Simulation summary

rev-vdW-DF2 predicts that the reaction SiCl2* → SiCl* + Cl* on Ru(0001) precovered with 15.7 Si per nm² (1.02 nm² cell) (remark: not checked against measurements; the layer is metastable) has a ΔE_rxn (species adsorbed separately) of -0.19 eV.